Simulation summary

Formula; Space group; Case; Theory; Remark; Result
Cd3STe2; P1; As at the Te position (site 1 of 4), sublattice concentration 1/8; DFT-r2SCAN; -; "mean distance from the doped site to its 4 nearest neighbours 2.607 Å; change in volume per atom -2.137 %"
Pd5AuIn6; P2/m; (001) surface, 20.9 Å film; DFT-HSE06; doubtful: it includes the strain energy of another functional's geometry; surface energy 0.79 J/m²